Crystal  System  Method  Remark  Result
AlH(N(CH<sub>3</sub>)<sub>2</sub>) adsorbed on Al-terminated Ni<sub>2</sub>Al<sub>3</sub>(10-11)  -  rev-vdW-DF2  -  adsorbate net charge from Bader charge analysis -0.49 e; ΔΦ (after minus before adsorption) at one adsorbate per 1.21 nm² -0.04 eV; largest harmonic frequency of the adsorbed species 2989 cm^-1
Ta(CH<sub>3</sub>)<sub>3</sub>Cl<sub>2</sub> on Al-terminated Al<sub>3</sub>Ta(110) with 7.2 preadsorbed CH<sub>3</sub> per nm²  1.4 nm² cell  rev-vdW-DF2  the layer has a lower arrangement that the search missed  adsorbate net charge from Bader charge analysis -0.01 e; ΔWF on adsorption -0.25 eV; largest harmonic frequency of the adsorbed species 3035 cm^-1
Al(C2H5)3 adsorbed on Al-terminated θ-CuAl2(001) precovered with 3.3 (Cp) per nm²  1.83 nm² cell  rev-vdW-DF2  -  adsorbate net charge from Bader charge analysis -0.01 e; ΔWF on adsorption 0.32 eV; largest harmonic frequency of the adsorbed species 2981 cm^-1
Si<sub>2</sub>H<sub>6</sub> on non-crystalline HfO<sub>2</sub> with 6.7 F per nm²  coverage 0.84 per nm², intact  r²SCAN+rVV10  one small patch, and a learned potential made the glass; the surface is metastable, as it has a lower form; some Bader basins are ill defined  Q<sub>Bader</sub>(adsorbate), net 0.09 e
Ru(Me-amd)2(CO)2 adsorbed on Ru(0001) precovered with 23.9 B per nm²  1.59 nm² cell, Me-amd: N,N'-dimethylacetamidinate  rev-vdW-DF2  the surface itself rearranges; the search may have missed a lower arrangement of the layer  adsorbate net charge from Bader charge analysis -1.35 e; ΔWF on adsorption -1.19 eV; largest harmonic frequency of the adsorbed species 3050 cm^-1
(CH3)3CNH2 adsorbed on Mo(110) precovered with 10.7 NH per nm²  1.12 nm² cell  rev-vdW-DF2  -  adsorbate net charge from Bader charge analysis 0.02 e; ΔWF on adsorption -0.40 eV; largest harmonic frequency of the adsorbed species 3335 cm^-1
WO<sub>2</sub>F on Si-terminated tetragonal WSi<sub>2</sub>(112) in the presence of preadsorbed oxygen (4.8 × 10¹⁴ atoms/cm²)  1.24 nm² cell  rev-vdW-DF2  the surface itself rearranges  adsorbate net charge from Bader charge analysis -1.58 e; ΔWF on adsorption 0.31 eV; largest harmonic frequency of the adsorbed species 709 cm^-1
GaMe3 adsorbed on amorphous Si3N4 with 4.3 F and 4.3 NH per nm²  coverage 0.86 per nm², intact  r²SCAN+rVV10  one small patch, and a learned potential made the glass; the surface is metastable, as it has a lower form  Q<sub>Bader</sub>(adsorbate), net -0.05 e; adsorption-induced vacuum level shift 0.65 eV
SiHCl<sub>2</sub> on the Si-terminated RhSi(011) surface (MnP type, axes b < a < c) with a precoverage of 12.6 Si per nm²  1.58 nm² cell  rev-vdW-DF2  the search may have missed a lower arrangement of the layer  adsorbate net charge from Bader charge analysis -0.16 e; ΔWF on adsorption 0.09 eV; largest harmonic frequency of the adsorbed species 2154 cm^-1
Ru(chd)(CO)3 adsorbed on Al-terminated RuAl(100) precovered with 1.9 CH3CH(CH2)CH3 per nm²  1.61 nm² cell, chd: 1,3-cyclohexadiene  rev-vdW-DF2  -  adsorbate net charge from Bader charge analysis -1.81 e; ΔWF on adsorption -0.01 eV; largest harmonic frequency of the adsorbed species 3093 cm^-1
MoO<sub>2</sub>Cl<sub>2</sub> on Si-terminated tetragonal MoSi<sub>2</sub>(112) in the presence of preadsorbed iodine (5.6 × 10¹⁴ atoms/cm²)  1.24 nm² cell  rev-vdW-DF2  the surface itself rearranges; the layer rearranges into a higher form than its reference, and a lower one may exist; the search may have missed a lower arrangement of the layer  adsorbate net charge from Bader charge analysis -2.91 e; ΔWF on adsorption 0.07 eV; largest harmonic frequency of the adsorbed species 645 cm^-1
Ir(Me-amd)(CO)2 adsorbed on Ir(111) precovered with 5.6 CO per nm²  1.61 nm² cell, Me-amd: N,N'-dimethylacetamidinate  rev-vdW-DF2  -  adsorbate net charge from Bader charge analysis 0.23 e; ΔWF on adsorption -0.74 eV; largest harmonic frequency of the adsorbed species 3061 cm^-1
adsorbed SiH<sub>2</sub>I on the mixed Ru/Si-terminated (110) surface of CsCl-type RuSi with a precoverage of 14.4 Si atoms per nm²  0.97 nm² cell  rev-vdW-DF2  the surface itself rearranges  adsorbate net charge from Bader charge analysis -0.14 e; ΔWF on adsorption 0.30 eV; largest harmonic frequency of the adsorbed species 2137 cm^-1
atomic Si adsorbed on Si-terminated Mo3Si(110) precovered with 8.9 Si per nm²  1.35 nm² cell  rev-vdW-DF2  -  adsorbate net charge from Bader charge analysis 0.30 e; ΔWF on adsorption -0.21 eV; largest harmonic frequency of the adsorbed species 316 cm^-1
Ir(CH2CHCH) adsorbed on Al/Ir-terminated IrAl(110) precovered with 5.9 Al(CH3) per nm²  1.02 nm² cell  rev-vdW-DF2  the layer rearranges into a higher form than its reference, and a lower one may exist; an adsorbed state may be short-lived  adsorbate net charge from Bader charge analysis -1.93 e; ΔWF on adsorption -0.01 eV; largest harmonic frequency of the adsorbed species 3099 cm^-1
Pt(MeCp)Me3 adsorbed on chlorinated rutile TiO2(110), with 2.6 terminal Cl and 2.6 bridging Cl per nm²  coverage 0.87 per nm², intact  r²SCAN+rVV10  -  Q<sub>Bader</sub>(adsorbate), net 0.17 e; adsorption-induced vacuum level shift -0.69 eV
Ni(dmap)2 adsorbed on Ni/Si-terminated NiSi(111) precovered with 3.9 I per nm²  1.54 nm² cell, dmap: 1-dimethylamino-2-propoxide  rev-vdW-DF2  -  adsorbate net charge from Bader charge analysis -1.56 e; ΔWF on adsorption -0.87 eV; largest harmonic frequency of the adsorbed species 3065 cm^-1
Pt(MeCp)Me3 adsorbed on bare wurtzite ZnO(10-10)  coverage 0.75 per nm², intact  r²SCAN+rVV10  partly dissociated, with a bond stretched by over 18%  Q<sub>Bader</sub>(adsorbate), net 0.07 e; adsorption-induced vacuum level shift -0.56 eV
Al(CH3CH(CH2)CH3)3 adsorbed on Al/Ni-terminated NiAl(110) precovered with 1.8 CH3CH(CH2)CH3 per nm²  1.64 nm² cell  rev-vdW-DF2  an adsorbed state may be short-lived  adsorbate net charge from Bader charge analysis -0.16 e; ΔWF on adsorption 0.17 eV; largest harmonic frequency of the adsorbed species 3027 cm^-1
Cp adsorbed on Si-terminated PtSi(011) (axes b < a < c) precovered with 15.8 Si per nm²  1.58 nm² cell  rev-vdW-DF2  the search may have missed a lower arrangement of the layer  adsorbate net charge from Bader charge analysis -1.76 e; ΔWF on adsorption -0.38 eV; largest harmonic frequency of the adsorbed species 3105 cm^-1
CF2C(O)CC(CF3)O adsorbed on Rh(100)  -  rev-vdW-DF2  -  adsorbate net charge from Bader charge analysis -1.17 e; ΔΦ (after minus before adsorption) at one adsorbate per 1.82 nm² 0.33 eV; largest harmonic frequency of the adsorbed species 1313 cm^-1
SiH<sub>2</sub>I<sub>2</sub> on non-crystalline Al<sub>2</sub>O<sub>3</sub> with 7.2 F per nm²  coverage 0.90 per nm², intact  r²SCAN+rVV10  one small patch, and a learned potential made the glass; the surface is metastable, as it has a lower form  Q<sub>Bader</sub>(adsorbate), net 0.09 e; adsorption-induced vacuum level shift -0.60 eV
pyridine adsorbed on 4H-SiC(000-1), with one H on each top C atom  coverage 1.02 per nm², intact  r²SCAN+rVV10  -  Q<sub>Bader</sub>(adsorbate), net 0.00 e; adsorption-induced vacuum level shift -0.07 eV
SiCl<sub>4</sub> adsorbed on Co/Si-terminated CoSi(100) precovered with 0.6 iPr-dad per nm²  1.56 nm² cell, iPr-dad: 1,4-diisopropyl-1,4-diazabutadiene  rev-vdW-DF2  -  adsorbate net charge from Bader charge analysis -0.06 e; ΔWF on adsorption -0.10 eV; largest harmonic frequency of the adsorbed species 592 cm^-1